Relaxed structures from a DFT study of B on Ga's site at the As core of the perfect 60° dislocation in GaAs (F-43m)

They can include metastable forms and reference structures, such as a clean host or a free molecule. Learned potentials proposed many of the starting structures, and made any amorphous part.

The defect in the dipole's cell (As288BGa287), relaxed in r2SCAN:
576
Lattice="18.9511 -19.7375 -0.8986 22.6495 19.7375 0.508 0 0 16.0337" pbc="T T T"
As 24.821 -0.433 -0.224
As 23.007 -3.709 0.017
Ga 18.29 -2.882 -0.017
Ga 25.315 -2.871 0.019
Ga 23.176 -6.172 0.144
As 16.04 -3.752 0.061
As 20.647 -16.857 0.21
Ga 23.027 -16.025 0.208
As 23.189 -13.558 0.238
As 25.606 -10.275 0.234
Ga 20.925 -9.451 0.225
As 20.869 -6.99 0.166
As 27.957 -6.921 0.21
Ga 16.253 -6.188 0.217
As 30.336 -3.436 0.192
Ga 16.125 -16.031 0.269
As 16.275 -13.575 0.328
Ga 25.554 -12.767 0.256
Ga 18.58 -12.737 0.267
As 18.621 -10.282 0.268
Ga 27.953 -9.441 0.275
Ga 30.3 -5.993 0.275
Ga 11.649 -3.018 0.319
Ga 14.055 -9.445 0.367
As 13.984 -7.013 0.352
As 11.157 -0.643 0.404
As 11.785 -10.288 0.507
Ga 32.88 -2.738 0.495
Ga 9.478 -6.366 0.61
As 7.167 -7.047 0.719
As 9.483 -3.984 0.715
As 40.436 -0.433 0.662
As 33.505 -0.316 0.735
Ga 35.918 0.446 0.694
Ga 5.221 -2.857 0.846
As 36.463 2.869 0.837
Ga 1.21 0.444 1.043
Ga 32.138 3.972 1.006
Ga 34.447 7.044 0.958
As 5.728 -0.438 1.066
Ga 8.151 0.327 1.058
As 8.827 2.743 1.142
As 29.903 3.111 1.142
As 32.132 6.361 1.057
Ga 27.562 7.076 1.239
Ga 29.816 10.283 1.161
Ga 11.359 3.453 1.277
As 11.316 6.003 1.258
Ga 13.652 6.924 1.332
As 13.659 9.446 1.279
As 27.525 9.496 1.255
Ga 22.979 10.285 1.349
Ga 25.346 13.593 1.333
Ga 25.443 3.743 1.413
As 18.407 6.155 1.411
As 25.314 6.189 1.353
Ga 20.713 6.985 1.404
As 20.674 9.447 1.376
Ga 16.004 10.273 1.351
As 23.039 12.742 1.376
As 16.067 12.761 1.355
Ga 18.429 13.558 1.396
As 25.541 16.044 1.402
As 16.254 2.839 1.472
As 23.208 2.86 1.507
Ga 18.556 3.689 1.497
As 18.629 16.023 1.457
Ga 21.006 16.867 1.463
As 14.454 -0.535 1.567
Ga 16.68 0.393 1.683
Ga 23.617 0.42 1.737
As 21.361 -0.44 1.758
As 28.272 -0.358 1.777
As 19.487 -3.714 2.016
Ga 21.771 -2.884 1.984
As 26.598 -3.657 2.068
Ga 14.924 -2.927 2.076
Ga 28.946 -2.772 2.125
Ga 30.269 0.904 2.063
Ga 19.539 -16.02 2.223
Ga 22.04 -12.733 2.244
As 22.09 -10.267 2.232
Ga 24.422 -9.454 2.229
As 17.406 -7.005 2.224
As 24.385 -6.977 2.166
Ga 19.686 -6.167 2.158
Ga 26.713 -6.138 2.19
As 17.202 -16.877 2.26
As 19.709 -13.561 2.264
Ga 15.176 -12.709 2.34
As 29.119 -10.319 2.299
Ga 17.476 -9.451 2.274
As 31.478 -6.887 2.31
As 15.186 -10.269 2.362
Ga 12.868 -6.249 2.4
As 12.735 -3.838 2.351
Ga 10.639 -9.519 2.532
Ga 33.857 -6.122 2.455
As 34.02 -3.636 2.506
As 10.616 -7.121 2.587
Ga 36.46 -2.862 2.569
Ga 6.08 -6.206 2.747
As 36.977 -0.43 2.686
Ga 39.361 0.425 2.677
As 6.174 -3.775 2.843
Ga 8.476 -3.091 2.768
Ga 32.573 0.732 2.782
Ga 35.465 3.792 2.86
As 35.541 6.214 2.941
As 2.283 -0.414 3.041
As 33.173 3.088 2.978
As 9.059 -0.725 3.092
Ga 4.662 0.433 3.07
As 5.209 2.862 3.106
Ga 7.657 3.617 3.141
Ga 30.996 7.117 3.085
As 30.965 9.518 3.143
Ga 28.758 3.903 3.164
As 7.761 6.11 3.166
As 28.718 6.311 3.226
Ga 10.14 6.889 3.241
As 12.669 2.707 3.321
As 24.115 9.457 3.346
Ga 12.488 10.319 3.263
Ga 26.396 10.307 3.276
As 26.431 12.743 3.323
Ga 13.149 0.239 3.446
As 26.595 2.913 3.424
Ga 14.988 3.638 3.432
As 14.879 6.124 3.36
As 21.882 6.16 3.414
Ga 17.207 6.968 3.401
Ga 24.161 7.008 3.361
As 17.182 9.446 3.364
Ga 19.512 10.266 3.38
As 19.579 12.732 3.397
Ga 21.91 13.567 3.39
Ga 24.459 16.889 3.425
As 19.764 2.858 3.527
Ga 22.037 3.704 3.496
As 22.117 16.025 3.452
As 17.898 -0.444 3.732
Ga 20.156 0.412 3.721
Ga 27.04 0.496 3.729
As 24.818 -0.434 3.785
As 22.994 -3.708 4.024
Ga 18.321 -2.88 4.013
Ga 25.306 -2.872 4.026
As 16.083 -3.75 4.106
As 20.649 -16.86 4.218
Ga 23.029 -16.029 4.215
As 23.191 -13.561 4.246
As 25.607 -10.279 4.243
Ga 20.921 -9.448 4.232
As 20.862 -6.987 4.172
As 27.957 -6.923 4.219
Ga 16.26 -6.189 4.233
Ga 23.171 -6.171 4.151
As 30.337 -3.436 4.2
Ga 16.122 -16.023 4.275
As 16.27 -13.564 4.332
Ga 25.556 -12.772 4.266
Ga 18.577 -12.733 4.274
As 18.615 -10.277 4.275
Ga 27.953 -9.444 4.285
Ga 30.3 -5.994 4.284
Ga 14.063 -9.463 4.392
As 14 -7.04 4.396
Ga 11.649 -3.016 4.421
As 11.139 -0.642 4.402
As 11.784 -10.286 4.514
Ga 32.881 -2.738 4.503
Ga 9.477 -6.376 4.619
As 7.164 -7.051 4.728
As 9.479 -3.994 4.729
As 40.437 -0.434 4.671
As 33.506 -0.315 4.743
Ga 35.919 0.447 4.701
As 36.463 2.871 4.844
Ga 5.18 -2.858 4.876
Ga 32.139 3.971 5.014
Ga 34.445 7.046 4.966
As 5.717 -0.443 5.08
Ga 8.142 0.326 5.078
Ga 1.211 0.44 5.055
As 29.903 3.109 5.149
As 32.132 6.359 5.066
As 8.825 2.739 5.152
Ga 27.561 7.074 5.248
Ga 29.814 10.279 5.169
Ga 11.358 3.447 5.287
As 11.316 5.999 5.266
Ga 13.651 6.922 5.341
As 13.659 9.444 5.288
As 27.522 9.494 5.264
Ga 25.337 13.588 5.345
Ga 25.441 3.741 5.423
As 18.404 6.152 5.42
As 25.312 6.187 5.362
Ga 20.71 6.982 5.413
As 20.67 9.444 5.385
Ga 16.004 10.271 5.359
Ga 22.975 10.282 5.359
As 23.032 12.739 5.386
As 16.068 12.761 5.364
Ga 18.431 13.558 5.405
As 25.514 16.04 5.422
As 16.249 2.834 5.48
As 23.206 2.858 5.516
Ga 18.551 3.685 5.506
As 18.635 16.022 5.465
Ga 21.015 16.865 5.471
As 14.446 -0.546 5.571
Ga 16.671 0.386 5.687
Ga 23.614 0.419 5.747
As 21.357 -0.442 5.767
As 28.272 -0.358 5.785
As 19.491 -3.714 6.05
Ga 21.773 -2.884 6.004
As 26.598 -3.657 6.072
Ga 14.917 -2.934 6.103
Ga 28.946 -2.772 6.131
Ga 30.269 0.902 6.071
Ga 19.539 -16.02 6.229
Ga 22.038 -12.733 6.249
As 22.089 -10.267 6.237
Ga 24.421 -9.454 6.235
As 17.409 -7.005 6.242
As 24.384 -6.977 6.17
Ga 19.688 -6.168 6.171
Ga 26.712 -6.138 6.197
As 17.201 -16.877 6.264
As 19.708 -13.561 6.269
As 29.119 -10.326 6.309
Ga 17.476 -9.451 6.287
As 31.477 -6.89 6.319
Ga 15.177 -12.713 6.355
As 15.189 -10.275 6.387
Ga 12.865 -6.245 6.426
Ga 10.639 -9.522 6.541
Ga 33.856 -6.124 6.463
As 12.727 -3.832 6.451
As 34.02 -3.638 6.513
As 10.615 -7.125 6.598
Ga 36.461 -2.862 6.575
As 36.976 -0.431 6.693
Ga 39.359 0.425 6.683
Ga 6.078 -6.209 6.757
Ga 8.472 -3.102 6.772
Ga 32.573 0.732 6.79
As 6.169 -3.778 6.855
Ga 35.465 3.791 6.868
As 35.541 6.213 6.947
As 33.173 3.088 6.987
As 9.063 -0.74 7.101
As 2.284 -0.415 7.056
Ga 4.666 0.43 7.088
As 5.207 2.859 7.118
Ga 30.996 7.115 7.094
Ga 7.655 3.606 7.154
Ga 28.76 3.902 7.172
As 7.761 6.102 7.177
As 28.718 6.309 7.234
As 30.965 9.516 7.15
As 12.664 2.697 7.333
Ga 10.141 6.878 7.253
Ga 12.487 10.314 7.272
Ga 26.394 10.304 7.285
As 26.43 12.74 7.333
As 26.596 2.912 7.432
Ga 14.982 3.631 7.442
As 14.876 6.118 7.37
As 21.879 6.157 7.423
Ga 17.204 6.964 7.41
Ga 24.158 7.005 7.37
As 17.18 9.442 7.373
As 24.112 9.455 7.356
Ga 19.51 10.263 7.39
As 19.576 12.729 7.407
Ga 21.907 13.565 7.402
Ga 24.453 16.888 7.45
Ga 13.15 0.228 7.455
As 19.758 2.853 7.537
Ga 22.033 3.701 7.505
As 22.113 16.023 7.469
As 17.887 -0.449 7.741
Ga 20.149 0.406 7.73
Ga 27.041 0.496 7.737
As 24.821 -0.434 7.793
As 23.009 -3.71 8.031
Ga 18.293 -2.884 8.039
Ga 25.316 -2.872 8.033
As 20.646 -16.858 8.226
Ga 23.026 -16.025 8.223
As 25.606 -10.276 8.249
Ga 20.925 -9.451 8.239
As 20.869 -6.991 8.181
As 27.957 -6.922 8.225
Ga 16.255 -6.185 8.248
Ga 23.176 -6.173 8.16
As 16.041 -3.748 8.154
As 30.336 -3.436 8.207
Ga 16.124 -16.031 8.282
As 16.275 -13.576 8.34
As 23.188 -13.557 8.253
Ga 25.553 -12.768 8.271
Ga 18.579 -12.737 8.281
As 18.62 -10.282 8.282
Ga 27.953 -9.442 8.291
Ga 30.3 -5.993 8.291
Ga 14.059 -9.454 8.411
As 13.992 -7.025 8.426
As 11.138 -0.633 8.419
As 11.786 -10.292 8.52
Ga 11.63 -3.011 8.526
Ga 32.88 -2.738 8.51
Ga 9.478 -6.381 8.631
As 7.164 -7.054 8.735
As 9.46 -3.999 8.74
As 40.433 -0.433 8.679
Ga 35.918 0.446 8.709
As 33.505 -0.316 8.751
Ga 5.203 -2.861 8.9
As 36.463 2.87 8.852
Ga 32.138 3.971 9.024
Ga 34.447 7.041 8.973
As 5.731 -0.446 9.096
Ga 8.173 0.289 9.108
Ga 1.206 0.443 9.064
As 32.132 6.36 9.075
As 8.821 2.719 9.166
As 29.903 3.11 9.159
Ga 29.815 10.277 9.177
Ga 11.344 3.414 9.304
As 11.314 5.979 9.279
Ga 27.561 7.073 9.256
As 13.656 9.436 9.297
As 27.523 9.493 9.272
Ga 25.443 3.742 9.43
As 18.4 6.145 9.428
As 25.313 6.187 9.37
Ga 13.646 6.91 9.352
Ga 20.707 6.979 9.423
As 20.669 9.441 9.394
Ga 16 10.266 9.369
Ga 22.975 10.28 9.368
As 23.034 12.738 9.397
As 16.065 12.757 9.372
Ga 18.427 13.556 9.414
Ga 25.34 13.588 9.355
As 25.529 16.039 9.439
As 16.239 2.82 9.49
As 23.208 2.859 9.523
Ga 18.543 3.679 9.516
As 18.629 16.021 9.474
Ga 21.006 16.866 9.481
As 14.425 -0.546 9.598
Ga 16.661 0.372 9.699
As 21.361 -0.443 9.772
As 28.272 -0.358 9.794
Ga 23.617 0.42 9.753
As 19.513 -3.719 10.044
Ga 21.789 -2.883 10.005
As 26.601 -3.657 10.083
Ga 28.948 -2.772 10.14
Ga 30.269 0.903 10.079
Ga 19.538 -16.02 10.238
As 22.091 -10.267 10.246
Ga 24.422 -9.454 10.243
As 17.416 -7.013 10.245
As 24.387 -6.977 10.18
Ga 19.694 -6.173 10.178
Ga 26.714 -6.138 10.205
Ga 14.837 -2.932 10.159
As 17.201 -16.878 10.274
As 19.709 -13.561 10.279
Ga 22.039 -12.733 10.258
As 29.118 -10.322 10.314
Ga 17.482 -9.457 10.293
As 31.476 -6.889 10.326
Ga 15.181 -12.725 10.359
As 15.197 -10.291 10.387
Ga 10.641 -9.537 10.547
Ga 12.851 -6.223 10.457
Ga 33.855 -6.123 10.471
As 34.018 -3.637 10.522
As 10.62 -7.144 10.6
As 12.614 -3.808 10.632
Ga 36.457 -2.862 10.585
As 36.974 -0.431 10.702
Ga 39.358 0.425 10.693
Ga 6.081 -6.215 10.766
Ga 8.492 -3.116 10.803
Ga 32.573 0.731 10.798
As 6.191 -3.789 10.884
Ga 35.465 3.789 10.877
As 33.173 3.086 10.995
As 35.541 6.211 10.957
As 9.122 -0.782 11.137
As 2.281 -0.413 11.062
Ga 4.661 0.437 11.09
As 5.205 2.865 11.123
Ga 30.995 7.114 11.104
Ga 7.653 3.616 11.156
Ga 28.759 3.903 11.181
As 7.759 6.109 11.181
As 28.718 6.31 11.243
As 30.965 9.515 11.159
Ga 10.138 6.884 11.254
Ga 12.487 10.316 11.278
Ga 26.398 10.305 11.294
As 26.432 12.74 11.343
As 12.623 2.622 11.361
As 26.596 2.913 11.441
As 14.862 6.087 11.377
As 21.882 6.159 11.431
Ga 17.192 6.947 11.418
Ga 24.161 7.007 11.379
As 17.174 9.43 11.381
As 24.116 9.456 11.365
Ga 19.505 10.257 11.398
As 19.573 12.725 11.415
Ga 21.904 13.564 11.41
Ga 13.115 0.14 11.52
As 19.763 2.856 11.542
Ga 14.955 3.585 11.454
Ga 22.037 3.703 11.512
As 22.108 16.023 11.475
Ga 24.447 16.89 11.454
As 17.899 -0.448 11.746
Ga 20.157 0.409 11.735
Ga 27.041 0.497 11.745
As 24.821 -0.434 11.801
As 23.009 -3.709 12.042
Ga 18.333 -2.881 12.024
Ga 25.316 -2.871 12.043
As 16.099 -3.758 12.115
As 20.647 -16.857 12.234
Ga 23.026 -16.024 12.232
Ga 20.926 -9.452 12.249
As 20.871 -6.992 12.19
As 27.957 -6.921 12.234
Ga 16.262 -6.197 12.249
Ga 23.178 -6.172 12.169
As 30.337 -3.436 12.217
Ga 16.124 -16.031 12.292
As 23.189 -13.557 12.262
Ga 25.554 -12.767 12.279
Ga 18.579 -12.738 12.291
As 18.622 -10.283 12.292
As 25.606 -10.276 12.258
Ga 27.953 -9.442 12.299
Ga 30.3 -5.993 12.299
As 16.274 -13.576 12.351
Ga 14.069 -9.484 12.409
As 14.01 -7.066 12.41
B 11.605 -3.142 12.414
As 11.229 -1.063 12.439
As 11.786 -10.294 12.532
Ga 32.879 -2.738 12.519
Ga 9.524 -6.35 12.629
As 7.2 -7.016 12.743
As 9.696 -3.952 12.692
As 40.433 -0.433 12.688
Ga 35.917 0.446 12.718
As 33.504 -0.316 12.76
Ga 5.189 -2.851 12.897
As 36.463 2.869 12.862
Ga 32.138 3.969 13.032
Ga 34.446 7.04 12.984
As 5.74 -0.433 13.088
Ga 8.179 0.318 13.083
Ga 1.206 0.444 13.071
As 32.132 6.357 13.083
As 8.82 2.742 13.168
As 29.903 3.109 13.167
Ga 29.835 10.305 13.186
Ga 11.346 3.45 13.309
As 11.313 5.999 13.282
Ga 27.569 7.086 13.265
As 13.657 9.44 13.303
As 27.54 9.51 13.28
Ga 25.446 3.748 13.439
As 18.404 6.151 13.436
As 25.32 6.195 13.378
Ga 13.65 6.916 13.356
Ga 20.71 6.983 13.429
As 20.671 9.444 13.402
Ga 16.001 10.268 13.375
Ga 22.976 10.283 13.376
As 23.035 12.741 13.404
As 16.066 12.758 13.38
Ga 18.427 13.556 13.421
Ga 25.341 13.592 13.363
As 25.521 16.044 13.442
As 16.251 2.831 13.498
As 23.211 2.863 13.532
Ga 18.553 3.687 13.52
As 18.628 16.021 13.482
Ga 21.005 16.866 13.489
As 14.467 -0.532 13.604
Ga 16.693 0.39 13.708
As 21.362 -0.44 13.781
As 28.272 -0.358 13.802
Ga 23.618 0.422 13.762
Ga 21.786 -2.881 14.017
As 19.509 -3.716 14.053
As 26.601 -3.657 14.093
Ga 14.875 -2.931 14.057
Ga 28.948 -2.772 14.15
Ga 30.269 0.902 14.089
Ga 19.538 -16.02 14.247
As 24.387 -6.977 14.19
Ga 19.694 -6.171 14.185
Ga 26.714 -6.138 14.214
As 12.626 -3.775 14.176
As 17.201 -16.878 14.284
As 19.709 -13.561 14.288
Ga 22.039 -12.733 14.268
As 22.091 -10.267 14.256
As 29.118 -10.32 14.323
Ga 17.482 -9.457 14.302
Ga 24.422 -9.454 14.253
As 17.417 -7.012 14.254
As 31.477 -6.888 14.335
Ga 15.181 -12.725 14.372
As 15.197 -10.29 14.4
Ga 12.841 -6.206 14.384
Ga 33.856 -6.123 14.479
As 34.018 -3.637 14.53
Ga 10.642 -9.526 14.559
As 10.616 -7.13 14.617
Ga 36.458 -2.862 14.593
Ga 8.561 -3.092 14.74
As 36.975 -0.43 14.711
Ga 39.358 0.425 14.701
Ga 6.095 -6.195 14.768
As 6.237 -3.766 14.843
Ga 32.573 0.731 14.808
Ga 35.465 3.789 14.886
As 33.173 3.087 15.005
As 35.541 6.211 14.967
As 9.093 -0.716 15.111
As 2.286 -0.413 15.066
Ga 4.67 0.437 15.091
As 5.207 2.867 15.132
Ga 30.997 7.117 15.11
Ga 7.653 3.618 15.168
Ga 28.76 3.904 15.188
As 7.759 6.111 15.19
As 30.967 9.519 15.168
As 12.67 2.711 15.348
As 28.719 6.312 15.252
Ga 10.138 6.888 15.266
Ga 12.488 10.317 15.286
Ga 26.403 10.313 15.299
As 26.444 12.75 15.346
As 26.596 2.914 15.449
As 14.88 6.124 15.385
As 21.884 6.162 15.438
Ga 17.207 6.968 15.427
Ga 24.163 7.011 15.386
As 17.181 9.445 15.389
As 24.12 9.461 15.371
Ga 19.511 10.265 15.406
As 19.577 12.731 15.423
Ga 21.907 13.567 15.417
Ga 13.161 0.244 15.482
Ga 14.99 3.638 15.458
Ga 22.038 3.705 15.52
As 22.109 16.026 15.483
Ga 24.447 16.892 15.46
As 19.764 2.858 15.55
Ga 20.16 0.41 15.746
As 17.9 -0.442 15.758
Ga 27.041 0.497 15.754
